PBEsol + Landauer transport gives oxygen interstitial at the asymmetric Σ33 grain boundary (-2 -13 5)/(-3 -3 2) in body-centered cubic molybdenum, 33.6° misorientation (site ranked 8 of 90 from the most stable by a learned potential, 0.72 solute atoms per nm²) (remark: the same calculation in r2SCAN missed its lab check on pure metals' clean boundaries) an impurity-induced excess boundary resistance (resistance × area) of 0.046 fΩ m², a RA of 0.859 fΩ m², a mean electron reflection probability for incidence from the (-2 -13 5) grain of 52.3 %, a mean electron reflection probability for incidence from the (-3 -3 2) grain of 51.5 % and an areal Landauer conductance of 0.6039 ×10¹⁵ S/m².